First-principles data

- Al grain-boundary diffusion in the (11-24)[1-100] symmetric tilt GB of HCP Ru: DFT (r2SCAN) (remark: this method missed its lab check) relative energy of substitutional Al, referenced to the most stable Al state there 0.00 eV, relative energy of the substitutional Al–vacancy pair on Ru sites, referenced to the most stable Al state there 1.37 eV, energy of interstitial or interstitialcy Al above the most favourable Al configuration there 0.45 eV
- amorphous InZnO_x (In/Zn = 1/1), O atom (neighbours Zn at 1.97 Å (which has 4 O), Zn at 2.02 Å (4 O), In at 2.15 Å (5 O), In at 2.32 Å (5 O)), quenched sample no. 5, free of defects, convolved with a 1 eV broadening function, energies calibrated on the observed peak of ZnO: r2SCAN with a full core hole (remark: not checked against measurements; a learned potential made the glass) cross section at the 1st of 3 maxima in the O K-edge NEXAFS spectrum 0.98 Mb, peak absorption cross section at the oxygen K edge (2nd peak out of 3) 0.88 Mb, O K-edge absorption cross section at the 3rd of 3 peaks 0.51 Mb